DFT-r2SCAN gives La2Pt6As [C2/m] a CIE 1976 lightness of 77, a CIE 1976 a* coordinate of 1, a b* value of 5 and a chroma (C*ab) of 5.
DFT-r2SCAN gives Au3NiZn [Cmcm, orthorhombic] a CIE 1976 lightness of 82, a CIE 1976 a* coordinate of -3, a b* value of 1 and a chroma (C*ab) of 3.
DFT-r2SCAN gives Al3CuHf3IrRh [P-6, hexagonal] a CIE 1976 lightness of 79, a CIE 1976 a* coordinate of 2, a b* value of 1 and a chroma (C*ab) of 2.
DFT-r2SCAN predicts that GaMnRhZn [F-43m, cubic] has a CIE 1976 lightness of 71, a CIE 1976 a* coordinate of -2, a b* value of 7 and a chroma (C*ab) of 7.
DFT-r2SCAN predicts that Ca2Au2Sn [Immm] has a CIE 1976 lightness of 84, a CIE 1976 a* coordinate of 1, a b* value of 5 and a chroma (C*ab) of 6.
DFT-r2SCAN predicts that LaMg5P4 [P-3m1, trigonal] has a CIE 1976 lightness of 58, a CIE 1976 a* coordinate of -1, a b* value of -6 and a chroma (C*ab) of 6.
DFT-r2SCAN gives ScAu2Zn2 [P21/m] a CIE 1976 lightness of 81, a CIE 1976 a* coordinate of 2, a b* value of 5 and a chroma (C*ab) of 5.
DFT-r2SCAN gives BaGaZn [Imm2, orthorhombic] a CIE 1976 lightness of 79, a CIE 1976 a* coordinate of -1, a b* value of 2 and a chroma (C*ab) of 2.